DFT results

With SG4, we obtain for InGa2AlP3Sb [Cm] an average electron effective mass of 0.18 mₑ.